Calculations on V2WSiGe5 [P1] (ε_[010] = -3.6%, uniaxial) with vdW-DF2 yield a calculated VBM–CBM gap of 0.0 eV.
With PBEsol+DMFT, we obtain for B2 VRu (at 4 GPa) a calculated VBM–CBM gap of 0.0 eV. As measured, VRu (CsCl type, Pm-3m) at ambient pressure has a band gap of 0 eV (a metal, no gap).
Calculations on TiMoN [I4_1md] with WC yield a calculated VBM–CBM gap of 0.0 eV.
With HSE06+D3, we obtain for Mo3S4Se2 [Cm] (at 4 GPa) a calculated VBM–CBM gap of 1.1 eV.
Calculations on Mn2Fe3Ni5 [P4/mmm] with GGA-PBEsol yield a calculated VBM–CBM gap of 0.0 eV.
Calculations on Co3Ni2 [P4/mmm] with HSE yield a calculated VBM–CBM gap of 0.0 eV.
Calculations on Ca2BiI [R-3m] with r²SCAN yield a calculated VBM–CBM gap of 1.4 eV.
Calculations on AlGeTaO6 [P42nm] (+3% uniaxial strain along [001]) with GGA-PBEsol yield a calculated VBM–CBM gap of 1.8 eV.